Simulation summary

formula	system	theory	remark	result
otherwise H-terminated Ge(001)-2×1	gain peak (mostly the symmetric B-H stretch of BH2 bonded to two Ge) in the infrared difference spectrum (after less before, reacting groups only, field normal to the surface, 20 cm-1 line width) of the step B2H6(g) → BH3* + BH3(g) (at the two atoms of one dimer (bare Ge and bare Ge)), supercell cross-section 2.6 nm²	r2SCAN+rVV10	not checked against measurements; the product may have lower forms	IR intensity increase ΔI per cell, as one line of the same peak height 25 km/mol
reaction cyclo[CCCCHCHCH]* → CCHCHCHCC* on Si/Ti-terminated C54-TiSi2(131) (axes a < b < c)	-	optB88-vdW//rev-vdW-DF2	the same calculation in rev-vdW-DF2 missed its lab check	forward activation barrier from the adsorbed reactant 1.26 eV